When RuInSe4 in P21/c is calculated with MACE-MPA-0 (machine-learned potential) (remark: doubtful: it relaxed to a cell whose proportions differ from the given one's by over 8%), the energy of formation is -0.3 eV per atom.

We ran PET-OMat-S (machine-learned potential) on Ni5Cu4Ge2Sb in P3m1 and found that its energy of formation is -0.1 eV per atom.

We ran SevenNet-l3i5 (machine-learned potential) on Rh8Cu in I4/mmm ([001]–[100] shear strain: +1.5%) and found that its energy relative to the unstrained cell is 1.394 meV/atom and its shear stress is 2.124 GPa.

We ran OFR2 on CrPt6Pb in P4/mmm (remark: doubtful: it includes the strain energy of another functional's geometry) and found that its energy of formation is -0.2 eV per atom.

When InGaSb2 in P4/mmm (uniaxial strain ε = +3% along [110]) is calculated with SCAN, the density of states within about 0.2 eV of the Fermi level is 0.570 states/eV per atom and the mean Fermi velocity is 8.947 10⁵ m/s.

We ran HSE on Pb2Hg2SSe3 in R3m and found that its density is 6.809 g/cm³, its mean distance to the nearest neighbour is 2.728 Å, its lattice constant a is 4.315 Å, its lattice constant c is 49.22 Å and its mean distance from the Hg site to its 4 nearest neighbours is 2.649 Å.

We ran r²SCAN on Co4NiAl3 in P4mm and found that its net moment is 0.7 μB per atom.

We ran EAM (force field) on Ta7Co6 in R-3m and found that its volume is 15 Å³ per atom.

When PbOsF6 in R-3 is calculated with SevenNet-l3i5 (machine-learned potential), the elastic constant C11 is 34.17 GPa, the elastic constant C12 is 31.03 GPa, the elastic constant C13 is 19.40 GPa, the elastic constant C33 is 83.69 GPa and the elastic constant C44 is -3.19 GPa.

We ran r²SCAN on TiPt4Al3 in P4/mmm and found that its volume is 15 Å³ per atom.

We ran PBEsol+DMFT on Li3NbS3Se in R3m and found that its largest lasting moment of a d shell in the paramagnet is 0.047 μB and its largest instantaneous moment of a d shell is 1.659 μB.

When ZrTa6Nb2 in P-3m1 is calculated with r²SCAN, the volume is 19 Å³ per atom.

We ran HSE06+D3 on AlSbSe in P21/m and found that its theoretical smallest direct gap is 2.278 eV, its shear modulus (Hill average) is 9.99 GPa, its Young's modulus (Hill average) is 24.55 GPa and its Poisson's ratio (Hill average) is 0.229.

When InCrO2 in C2/m is calculated with r²SCAN, the shortest distance from In to its first shell of neighbours is 2.253 Å and the longest distance from In to its first shell of neighbours is 2.253 Å.

When UMn2Ge2 in I4/mmm (+2.4% equibiaxial strain in (001)) is calculated with GGA-PBEsol, the density of states within about 0.2 eV of the Fermi level is 1.829 states/eV per atom, the spin polarisation near the Fermi level is 56.96 %, the largest spin moment on one atom is 1.769 μB, the energy relative to the unstrained cell is 13.37 meV/atom and the mean in-plane stress, positive in tension is 5.220 GPa.

We ran PBEsol+U on Gd3Co2Zn in P4/mmm (remark: doubtful) and found that its net moment is 3.4 μB per atom.

We ran HSE on Ni8B3C in P422 and found that its volume is 8 Å³ per atom.

We ran N12-SX on La2PBr2 in P-3m1 and found that its density of states within about 0.2 eV of the Fermi level is 0.263 states/eV per atom.

We ran GGA-PBEsol on Cu2CdSiS2Se2 in C2 (remark: doubtful) and found that its mean electronic relative permittivity is 9.146 and its long-wavelength refractive index (mean over directions) is 3.024.

When Ti3Co5 in P4/mmm is calculated with mBEEF, the net moment is 0.7 μB per atom.

We ran PET-OMat-S (machine-learned potential) on Gd4Fe3ReSi4 in I-42m and found that its shear modulus (Hill average) is 37.27 GPa, its Young's modulus (Hill average) is 93.35 GPa, its elastic constant C11 is 150.4 GPa, its elastic constant C12 is 12.69 GPa, its elastic constant C13 is 48.40 GPa and its elastic constant C33 is 67.15 GPa.

We ran HSE06+D3(BJ) on C8H10N2 in P21/c (P = 6 GPa) and found that its theoretical smallest direct gap is 6.999 eV and its hole mass (harmonic mean over directions) is 1.231 m_e.

When RuCo4Si5 in Cmmm is calculated with vdW-DF2, the net moment is 0.2 μB per atom.

We ran HSE on PbHgSe2 in P3m1 and found that its theoretical smallest direct gap is 1.145 eV.